Simulation summary

AgAu3O2 [R-3m] by AM05 -> θD from the mean sound velocity 120.2 K
SnAl3 [Cmmm] by PBEsol -> θD from the mean sound velocity 197.2 K
Ga3PAs2 [P3m1] by PBE -> θD from the mean sound velocity 354.3 K
KNbCl6 [F-43m] by optB88-vdW -> θD from the mean sound velocity 171.5 K
Ga2AlN3 [Immm] by r2SCAN -> θD from the mean sound velocity 842.4 K
SnSi2 [I-4m2] by r2SCAN -> θD from the mean sound velocity 398.8 K
InP [P6_3/mmc] by GFN1-xTB (tight binding) -> θD from the mean sound velocity 321.1 K; vs expt.: InP (zincblende, F-43m): Debye temperature = 321 K (0 K)
gamma-Fe by PBE (remark: not the ground state) -> θD from the mean sound velocity 606.1 K; vs expt.: Fe (α (bcc), Im-3m): Debye temperature = 470 K (ferromagnetic)
ordered In0.4Al0.6P [R3m] by PET-OMat-S (machine-learned potential) -> θD from the mean sound velocity 395.7 K
GeTe [P6_3/mmc] by optB88-vdW -> θD from the mean sound velocity 240.3 K; vs expt.: GeTe (trigonal, distorted NaCl, R3m): Debye temperature = 205 K (calorimetric, 3-D Debye fit to heat capacity, 50 K to room temperature)
Ga3As2Sb [Pm] by MACE-MPA-0+D3(BJ) (machine-learned potential) -> θD from the mean sound velocity 266.7 K
MnCo3 [P4/mmm] by SevenNet-l3i5 (machine-learned potential) -> θD from the mean sound velocity 529.5 K